DFT results

| Crystal | Case | Theory | F–Si bond length at the defect [angstrom] | Total magnetic moment (spin contribution) [μB] |
|---|---|---|---|---|
| 4H-carborundum | F-vacancy pair (F_{C}–V_{C}), 4H structure, charge state -1, defect point group C1 | r2SCAN | 1.614 | 0 |